Computed values

the reaction SiBr(CH3)2* → SiBrCH3* + CH3* on W(110) / optB88-vdW//rev-vdW-DF2 (remark: the same calculation in rev-vdW-DF2 missed its lab check) / forward activation barrier from the adsorbed reactant 0.47 eV
one Hf atom on free-standing monolayer 1H-MoSe2 with O in place of one Se of the upper face, where it lands from above, in a periodic sheet of 81 atoms / HSE06+rVV10 on r2SCAN+rVV10 geometries / HOMO level, with the atom-side vacuum level as zero -4.56 eV / lowest unoccupied molecular orbital (LUMO) energy with respect to the vacuum on the atom's side of the sheet -3.76 eV
low-density amorphous InGaZnO4 (5.53 g/cm³), interstitial H (charge 0; as H on metal; nearest metals In at 2.1 Å, In at 2.7 Å, In at 2.8 Å, Zn at 3.0 Å and In at 3.4 Å) / HSE (remark: not checked against measurements; a learned potential made the glass) / −U/2 with U = E(q+1) + E(q−1) − 2E(q), positive if this form is never stable, counting only the hydride at -1 2.09 eV
gaseous Mg(OiPr)2, name: diisopropoxomagnesium / r2SCAN-D4//ωB97X-D3(BJ) (remark: not checked against measurements) / EA_adiab 0.59 eV / anion vertical electron detachment energy (VEDE) 1.44 eV
m-hafnium oxide, pair made of hafnium-site indium and the copper interstitial, in its lowest form at each charge / DD-r2SCAN (remark: not checked against measurements) / relaxation volume in charge state 0 8.2 Å^3 / strain derivative of the formation energy in charge state 0 under tensile biaxial strain in the (001) plane -140 meV/% / strain coefficient of the formation energy for uniaxial stress along [100], tension positive, charge state q = 0 -61 meV/%
non-crystalline In-Ga oxide of metal composition In:Ga = 2:1, Ga atom (neighbours O at 1.86, 1.90, 1.94, 2.07 and 2.08 Å; nearest metal Ga at 3.15 Å), defect-free, quenched sample 4 / r2SCAN ΔSCF (remark: not checked against measurements; a learned potential made the glass) / Ga 2p XPS binding energy shift vs. the mean over Ga atoms in the defect-free film 0.44 eV
amorphous In-Zn oxide (In:Zn = 2:1), O atom (bonded to 4 In; 3.98 Å from the defect) at two interstitial H from a split H2 (charge 0; as one H on metal and a hydroxyl; the metals nearest to either H are Zn at 1.8 Å, In at 2.0 Å, Zn at 2.5 Å, In at 2.6 Å and In at 2.6 Å) / r²SCAN (remark: such values missed their lab check; a learned potential made the glass) / ¹⁷O QCC (C_Q) -2.14 MHz / EFG asymmetry parameter η 0.26
clean rutile GeO2(110), ordered monolayer of the amine C8H19N (R-NH2 → RNH2*, R = octyl), 3.74 molecules per nm², 2 per cell / rev-vdW-DF2 (remark: not checked against measurements; sensitive to the slab's thickness) / ΔE_rxn per molecule (vs uncoated surface + gas, negative if favourable) -2.12 eV / ΔE_rxn per unit area (vs uncoated surface + gas, negative if exothermic) -7.9 eV/nm²
As on Ga's site near the interface of Al2O3 on As-terminated GaAs(001), 2.5 Å into the GaAs from interface 2, the lower As-terminated (001) face of GaAs against Al2O3, at a site bonded to 4 As / r²SCAN (remark: one site in one model; shallow levels aren't counted) / stable charge from the valence band maximum to the conduction band minimum of GaAs 0.00 e
pristine platinum (111) substrate, C atom (bonded to O and 2 C, and to Pt of the surface; C-O 1.34 Å, C-C 1.43 to 1.53 Å, C-surface Pt 2.24 Å) of intact adsorbed hexafluoroacetylacetone (enol), coverage 0.94 per nm² / PBEsol ΔSCF on r2SCAN+rVV10 geometries (remark: not checked against measurements) / core-level C 1s binding-energy shift (relative to C bonded to O and 2 C in gaseous Hhfac, 1.31, 1.36 and 1.52 Å from its heavy neighbours, after adding the adsorbate-free surface's work function) -2.41 eV
non-crystalline In-Zn oxide of metal composition In:Zn = 1:3, O atom (bonded to 4 Zn; 3.46 Å from the defect) at interstitial H (charge -1; as H on metal; nearest metals Zn at 1.6 Å, In at 1.9 Å, Zn at 2.4 Å, Zn at 3.1 Å and Zn at 3.4 Å) / HSE06 on r2SCAN geometries (remark: such values missed their lab check; a learned potential made the glass; usually not the lowest form at this charge) / ¹⁷O QCC (C_Q) 1.57 MHz
an O vacancy near the interface of HfO2 on Ga-terminated GaAs(001), 0.1 Å into the GaAs from interface 1, the upper cation-terminated (001) face of GaAs against HfO2, total charge 0, reaction: the O vacancy + H2 → 2 H on its cations / HSE06 + transition-state theory with a kT/h prefactor (remark: one path at one site in one model; the products have a lower arrangement; not checked against measurements) / log10(k_reverse [s⁻¹]) at 125 °C, incl. ZPE -1.4 / log10(k_reverse [s⁻¹]) at 400 °C, incl. ZPE 4.7
alpha-alumina in R-3c, #167, pair made of aluminum-site calcium and an oxygen vacancy defect, in its lowest form at each charge / HSE (remark: the supercell may bias an open shell's anisotropy; not checked against measurements) / change in defect formation energy at -1.5% volumetric strain under hydrostatic deformation, charge state 0 212 meV / change in defect formation energy at +1.5% volumetric strain under hydrostatic deformation, charge state 0 -217 meV / change in defect formation energy at -2% biaxial strain in the (001) plane for charge state 0 529 meV / change in defect formation energy at +2% biaxial strain in the (001) plane for charge state 0 -588 meV / change in defect formation energy at -1% strain under uniaxial stress along [100] for charge state 0, most favorable orientation 69 meV / change in defect formation energy at +1% strain under uniaxial stress along [100] for charge state 0, most favorable orientation -122 meV
interstitial hydrogen near the interfaces of a Hf0.5Zr0.5O2/SiO2 bilayer dielectric on Si(001), 0.6 Å into the amorphous SiO2 from interface 2, the first interface of SiO2 with Hf0.5Zr0.5O2, bonded to 1 O at charge +1, bonded to 1 Hf at charge -1 / HISS (remark: one site in one model; one charge is only metastable; the H stays a proton, with its electrons on the stack's own atoms; the same calculation in HSE06 missed its lab check) / (+1/0) charge transition level above the Si VBM 1.49 eV
gaseous MoF5(hmds), name: (bis(trimethylsilyl)amido)pentafluoromolybdenum / ωB97M-V//ωB97X-D3(BJ) (remark: the ion is at best metastable) / E(cation, optimized) − E(cation, neutral geometry) -0.80 eV
the second transition state in the aqueous cleavage of the W-N bond of WO2(OH)-NHWO2OH (a cluster model of the oxidised surface of a nitride of W) by HF with H3O⁺, 3 further explicit waters, etchant at 1 mol/L, its parts already together, a path on which the metal first binds the new group; at this point: W-N breaks / ωB97M-V/SMD//B3LYP-D4 / W–N(leaving group) Wiberg bond index 0.07 / intrinsic atomic orbital (IAO) charge on the W center 2.11 e / IAO charge on the leaving N -0.88 e
3C-silicon carbide in F-43m, #216, silicon-site manganese, net spin 4 μB at charge -1 and 5 μB at charge -2 / HSE / generalized coordinate change ΔQ, charge states -1/-2 0.79 amu^½ Å / largest single-atom relaxation between charge states -1 and -2 0.07 angstrom
amorphous InGaZnO_x (In/Ga/Zn molar ratio 3/2/1), Ga atom (bonded to 4 O; 3.15 Å from the defect) at interstitial H (charge -1; as H on metal; nearest metals Zn at 1.8 Å, In at 1.9 Å, Ga at 2.6 Å, Ga at 3.0 Å and In at 3.0 Å) / r²SCAN (remark: such values missed their lab check; a learned potential made the glass; usually not the lowest form at this charge) / C_Q(⁷¹Ga) -11.6 MHz / EFG asymmetry parameter η 0.79
Mo(C6H6)2 adsorbed on bare Ru(0001), coverage 0.99 per nm², intact / r2SCAN+rVV10 (remark: partly dissociated, with a bond stretched by over 18%; at best metastable, as a reacted form is lower in r2SCAN+rVV10) / total Bader charge summed over the adsorbate atoms, net of nuclear charge -0.20 e
gaseous WHEt5, name: pentaethylhydridotungsten / binary-encounter-Bethe (BEB) theory on G0W0 levels//ωB97X-D3(BJ) (remark: not checked against measurements) / maximum total EI cross section 39.6 Å² / energy of the electron-impact ionisation cross-section maximum 68 eV
tetragonal Al3 Os2 in I4/mmm, #139, isolated 1.88 nm thick (101) slab, 31 atomic layers, both faces Al-terminated and cut 0.59 Å above the next Al layer / PBEsol on rescaled r2SCAN geometries (remark: not checked against measurements) / E − E_bulk per atom (0 K, μ of excess atoms set to that of metallic Al) 0.172 eV atom⁻¹ / excess energy per unit nominal surface area at 0 K with metallic aluminum as the reference for surplus atoms 1.90 J/m²
clean diamond(001)-2×1, neutral P atom on C's site, 1.01 nm² cell / r2SCAN+rVV10 (remark: a carrier lies partly on the slab's underside; includes a rearrangement of the surface; the reference's carrier lies at the surface, so it depends on that one's depth) / average phosphorus–host bond length in the first atomic layer of the surface 1.86 angstrom
monoclinic zirconia, pair made of zirconium-site hafnium and an oxygen vacancy defect, charge +2, on the O site with 3 Zr at 2.05 to 2.16 Å / r²SCAN / Bader charge of one Zr atom 3.8 Å from the defect center 2.66 e / Bader charge of one Zr atom 4.4 Å from the defect center 2.67 e / Bader charge of one O atom 4.9 Å from the defect center -1.34 e / Bader charge of one O atom 5.2 Å from the defect center -1.33 e / Bader charge of one Zr atom 5.7 Å from the defect center 2.67 e
amorphous InGaZnO_x (In/Ga/Zn molar ratio 4/1/1), O atom (bonded to 3 In; 2.67 Å from the defect) at an O vacancy holding one H (charge +1; as H on metal; the missing O was bonded to 2 In, 1 Ga and 1 Zn; nearest metals Ga at 1.9 Å, In at 2.3 Å, Zn at 2.5 Å, In at 2.7 Å and In at 3.9 Å) / r²SCAN (remark: such values missed their lab check; a learned potential made the glass) / ¹⁷O QCC (C_Q) 5.29 MHz / EFG asymmetry parameter η 0.30
single aluminum vacancy near the interface of fully strained Al0.25Ga0.75N on (0001)-oriented GaN, 4.2 Å into the Al0.25Ga0.75N from interface 1, the Ga face, (0001), of GaN against Al0.25Ga0.75N, at a site bonded to 4 N / TASK (remark: one site in one model; the same calculation in HSE06 missed its lab check) / defect effective U parameter centered on charge state -1 0.39 eV / defect effective U parameter centered on charge state -2 0.35 eV
bare AlN(10-10), C atom (in C6H14N; bonded to 3 H and C; C-C 1.54 Å; one of 2 alike) of the adsorbed product of the step SiH3(NiPr2) → SiH3* + NiPr2*, coverage 1.08 per nm² / r2SCAN ΔSCF on r2SCAN+rVV10 geometries (remark: not checked against measurements; the product may have lower forms) / C 1s core-level shift with respect to C bound to 3 H and another C in gaseous SiH3(NiPr2) -0.49 eV / initial-state C 1s CLS vs. C with 3 H and one C as nearest neighbors in SiH3(NiPr2) vapor 0.60 eV / final-state contribution to the C 1s core-level shift relative to C bonded to 3 H and C in gas-phase SiH3(NiPr2) -1.09 eV
non-crystalline Ga-Zn oxide of metal composition Ga:Zn = 2:1, O atom (bonded to 1 Ga and 2 Zn at 1.81 to 2.04 Å), defect-free, quenched sample 7 / r2SCAN with semicore states (remark: such values missed their lab check; a learned potential made the glass; the sign means little, as η is near 1) / ¹⁷O QCC (C_Q) 3.40 MHz
Ir(hfac)(CO)2 adsorbed on Ir(111) precovered with 15.5 Zn per nm², 1.61 nm² cell, hfac: hexafluoroacetylacetonate / rev-vdW-DF2 (remark: this method missed its lab check on clean surfaces) / E_ad (negative = bound) -1.10 eV
HfF4(ads) on HfN(100) with Hf/N termination / rev-vdW-DF2 / shortest adsorbate-to-substrate Hf–N bond distance 2.30 angstrom / shortest bond from adsorbate Hf to surface Hf 3.12 angstrom / shortest adsorbate-to-substrate F–Hf bond distance 2.13 angstrom / longest Hf-F bond length in the adsorbate 2.16 angstrom
Ti(CH3)2Cp2 adsorbed on Si-terminated C54-TiSi2(111) precovered with 13.2 H per nm², 1.82 nm² cell / rev-vdW-DF2 (remark: the surface itself rearranges; the layer rearranges into a lower form than its reference; the layer has a lower arrangement that the search missed; the search may have missed a lower arrangement of the layer; may include a further rebuilding of the surface) / q_Bader(ads) -0.03 e / work function shift upon adsorption 0.09 eV / upper end of the adsorbate's harmonic vibrational spectrum 3163 cm⁻¹
tetragonal N3 Nb4 in I4/mmm, #139, vacancy-mediated migration of silicon, on Nb's site, paired with a vacancy of Nb / optB86b-vdW on r2SCAN geometries (remark: the same calculation in r2SCAN missed its lab check) / activation energy of diffusion at a fixed vacancy concentration 3.16 eV
Q³ α-cristobalite SiO2(101) surface (4.9 SiOH nm⁻²), band of the O-H stretch of OH bonded to Hf (the higher in wavenumber of 2 such; one mode per cell) at the reacting site after the step O-HfCl2(OH)* + H2O → O-HfCl(OH)2* + HCl (earlier: HfCl4 binds at O-H and loses Cl as HCl, then H2O replaces the grafted group's Cl with OH, releasing HCl), 1.6 nm² cell / r2SCAN+rVV10 (remark: such values missed their lab check in r2SCAN+rVV10; the product may have lower forms) / ω_harm 3939 cm⁻¹ / anharmonic wavenumber estimated from a Morse potential 3755 cm⁻¹ / ω_harm (D in place of H) 2873 cm⁻¹